Simulation summary

When the second transition state in the aqueous cleavage of the Sn-N bond of SnF3-NHSn(OH)3 (a cluster model of the oxidised surface of a nitride of Sn) by H2O2 (keeping its O-O bond) (3 further explicit waters, etchant at 1 mol/L, a path on which the metal first binds the new group; at this point: H transfer) is calculated with B3LYP-D4/C-PCM, the Sn-N distance (bond to the leaving group) is 2.214 Å and the magnitude of the imaginary frequency is 341 cm-1.